DFT results

- a-Ga₂O₃, Ga atom (bonded to 4 O; 2.50 Å from the defect) at interstitial H (charge +1; as a hydroxyl; nearest metals Ga at 2.4 Å, Ga at 2.4 Å, Ga at 2.5 Å, Ga at 2.5 Å and Ga at 2.6 Å): DFT (r2SCAN) (remark: such values missed their lab check; a learned potential made the glass) ⁷¹Ga quadrupole coupling constant (C_Q) -15.1 MHz, ηQ 0.44
- a-InGaZnO₄ cooled at a rate of 3 × 10¹² K/s, Ga atom (bonded to 4 O; 3.79 Å from the defect) at interstitial H (charge +1; as a hydroxyl; nearest metals Ga at 2.5 Å, In at 2.7 Å, Ga at 2.9 Å, In at 3.1 Å and Zn at 3.1 Å): LAK on r2SCAN geometries (remark: such values missed their lab check; a learned potential made the glass) ⁷¹Ga quadrupole coupling constant (C_Q) 17.7 MHz
- amorphous Ga-Zn oxide (Ga:Zn = 1:1), Ga atom (bonded to 4 O; 3.83 Å from the defect) at an O vacancy holding one H (charge -1; as H on metal; the missing O was bonded to 1 Ga and 3 Zn; nearest metals Zn at 1.7 Å, Ga at 1.7 Å, Zn at 1.8 Å, Zn at 2.1 Å and Zn at 3.7 Å): DFT (r2SCAN) (remark: such values missed their lab check; a learned potential made the glass; it may ionize in a larger cell; metals trap two of the electrons) ⁷¹Ga quadrupole coupling constant (C_Q) -17.8 MHz, ηQ 0.76
- amorphous indium gallium oxide with an atomic In:Ga ratio of 1:5, Ga atom (bonded to 4 O; 3.63 Å from the defect) at an O vacancy (charge 0; the missing O was bonded to 3 Ga; nearest metals Ga at 1.4 Å, Ga at 1.7 Å, Ga at 2.1 Å, Ga at 3.1 Å and Ga at 3.6 Å): DFT (r2SCAN) (remark: such values missed their lab check; a learned potential made the glass) ⁷¹Ga quadrupole coupling constant (C_Q) 19.4 MHz, ηQ 0.87
- a-InGaZnO (In:Ga:Zn = 1:3:6), Ga atom (bonded to 4 O at 1.79 to 1.88 Å), defect-free, quenched sample 7: DFT (r2SCAN) (remark: such values missed their lab check; a learned potential made the glass) ⁷¹Ga quadrupole coupling constant (C_Q) -16.6 MHz, ηQ 0.58
- a-InGaZnO (In:Ga:Zn = 3:2:1), Ga atom (bonded to 4 O; 3.05 Å from the defect) at an O vacancy (charge 0; the missing O was bonded to 2 In and 1 Ga; nearest metals In at 1.7 Å, In at 1.9 Å, Ga at 2.6 Å, Ga at 3.1 Å and Ga at 3.4 Å): DFT (r2SCAN) (remark: such values missed their lab check; a learned potential made the glass) ⁷¹Ga quadrupole coupling constant (C_Q) -20.6 MHz, ηQ 0.55
- amorphous gallium zinc oxide with an atomic Ga:Zn ratio of 5:1, Ga atom (neighbours O at 1.75, 1.81, 1.96 and 2.07 Å; nearest metal Ga at 3.02 Å; 2.22 Å from the defect) at an O vacancy (charge +2; the missing O was bonded to 2 Ga and 2 Zn; nearest metals Ga at 2.2 Å, Ga at 2.4 Å, Zn at 2.5 Å, Zn at 2.8 Å and Ga at 3.4 Å): DFT (r2SCAN) (remark: such values missed their lab check; a learned potential made the glass) ⁷¹Ga quadrupole coupling constant (C_Q) -43.1 MHz, ηQ 0.78
- a-InGaZnO (In:Ga:Zn = 2:3:1), Ga atom (bonded to 4 O; 3.24 Å from the defect) at interstitial H (charge +1; as a hydroxyl; nearest metals Ga at 2.4 Å, Ga at 2.5 Å, Ga at 3.2 Å, Ga at 3.2 Å and In at 3.5 Å): LAK on r2SCAN geometries (remark: such values missed their lab check; a learned potential made the glass; includes a lasting rearrangement of the glass) ⁷¹Ga quadrupole coupling constant (C_Q) 22.3 MHz
- amorphous In-Ga oxide (In:Ga = 1:2), Ga atom (bonded to 5 O; 2.87 Å from the defect) at an O vacancy holding one H (charge +1; as H on metal; the missing O was bonded to 3 Ga; nearest metals Ga at 1.9 Å, Ga at 2.3 Å, Ga at 2.7 Å, Ga at 2.9 Å and Ga at 2.9 Å): DFT (r2SCAN) (remark: such values missed their lab check; a learned potential made the glass) ⁷¹Ga quadrupole coupling constant (C_Q) -10.1 MHz, ηQ 0.48
- a-InGaZnO (In:Ga:Zn = 3:1:2), Ga atom (neighbours O at 1.82, 1.89, 2.00 and 2.20 Å; H at 1.64 Å; nearest metal In at 3.00 Å; 1.64 Å from the defect) at an O vacancy with one H 2.0 Å away (charge -1; as H on metal; the missing O was bonded to 3 In; the metals nearest to the vacant site are In at 1.7 Å, In at 1.7 Å, In at 2.2 Å, Ga at 3.6 Å and Ga at 3.6 Å): LAK on r2SCAN geometries (remark: such values missed their lab check; a learned potential made the glass; metals trap two of the electrons, and in HSE06 such forms are almost never as stable as charge +1) ⁷¹Ga quadrupole coupling constant (C_Q) 27.2 MHz, ηQ 0.52
- amorphous Ga-Zn oxide (Ga:Zn = 2:1), Ga atom (bonded to 5 O; 3.54 Å from the defect) at interstitial H (charge -1; as H on metal; nearest metals Ga at 1.6 Å, Ga at 3.3 Å, Ga at 3.4 Å, Ga at 3.5 Å and Ga at 3.5 Å): LAK on r2SCAN geometries (remark: such values missed their lab check; a learned potential made the glass; usually not the lowest form at this charge) ⁷¹Ga quadrupole coupling constant (C_Q) -17.6 MHz
- a-InGaZnO (In:Ga:Zn = 1:2:1), Ga atom (bonded to 4 O; 2.64 Å from the defect) at interstitial H (charge -1; as a hydroxyl; nearest metals Zn at 2.3 Å, Zn at 2.4 Å, Ga at 2.6 Å, Zn at 2.8 Å and Ga at 3.1 Å): LAK on r2SCAN geometries (remark: such values missed their lab check; a learned potential made the glass; metals trap two of the electrons, and in HSE06 such forms are almost never as stable as charge +1) ⁷¹Ga quadrupole coupling constant (C_Q) -17.2 MHz
- amorphous indium gallium oxide with an atomic In:Ga ratio of 2:1, Ga atom (bonded to 4 O at 1.81 to 1.88 Å), defect-free, quenched sample 7: DFT (r2SCAN) (remark: such values missed their lab check; a learned potential made the glass) ⁷¹Ga quadrupole coupling constant (C_Q) 13.9 MHz, ηQ 0.43
- a-InGaZnO (In:Ga:Zn = 1:4:1), Ga atom (bonded to 4 O; 3.75 Å from the defect) at an O vacancy (charge +2; the missing O was bonded to 2 Ga and 1 Zn; nearest metals Ga at 2.2 Å, Zn at 2.5 Å, Ga at 2.9 Å, Ga at 3.0 Å and Ga at 3.2 Å): HSE06 on r2SCAN geometries (remark: such values missed their lab check; a learned potential made the glass; includes a lasting rearrangement of the glass) ⁷¹Ga quadrupole coupling constant (C_Q) 19.6 MHz
- amorphous gallium zinc oxide with an atomic Ga:Zn ratio of 1:2, Ga atom (bonded to 4 O; 3.72 Å from the defect) at an O vacancy (charge 0; the missing O was bonded to 4 Zn; nearest metals Zn at 1.4 Å, Zn at 1.4 Å, Zn at 1.7 Å, Zn at 3.1 Å and Zn at 3.4 Å): LAK on r2SCAN geometries (remark: such values missed their lab check; a learned potential made the glass) ⁷¹Ga quadrupole coupling constant (C_Q) 19.2 MHz
- amorphous In-Ga-Zn oxide (In:Ga:Zn = 5:1:3), Ga atom (bonded to 4 O; to 5 O without the defect; 3.56 Å from the defect) at an O vacancy holding one H (charge -1; as H on metal; the missing O was bonded to 2 In and 2 Zn; nearest metals In at 1.7 Å, In at 2.0 Å, Zn at 2.3 Å, Zn at 2.9 Å and Ga at 3.6 Å): LAK on r2SCAN geometries (remark: such values missed their lab check; a learned potential made the glass; it may ionize in a larger cell; metals trap two of the electrons, and in HSE06 such forms are almost never as stable as charge +1) ⁷¹Ga quadrupole coupling constant (C_Q) 9.1 MHz
- a-InGaZnO (In:Ga:Zn = 2:1:3), Ga atom (bonded to 4 O; 3.76 Å from the defect) at an O vacancy holding one H (charge -1; as H on metal; the missing O was bonded to 2 In and 1 Ga; nearest metals In at 1.9 Å, Ga at 1.9 Å, In at 2.4 Å, Zn at 2.6 Å and Zn at 3.3 Å): HSE06 on r2SCAN geometries (remark: such values missed their lab check; a learned potential made the glass; it may ionize in a larger cell; metals trap two of the electrons, and in HSE06 such forms are almost never as stable as charge +1) ⁷¹Ga quadrupole coupling constant (C_Q) 18.8 MHz
- amorphous Ga-Zn oxide (Ga:Zn = 1:5), Ga atom (bonded to 4 O at 1.81 to 1.93 Å), defect-free, quenched sample 3: DFT (r2SCAN) (remark: such values missed their lab check; a learned potential made the glass) ⁷¹Ga quadrupole coupling constant (C_Q) -19.7 MHz, ηQ 0.79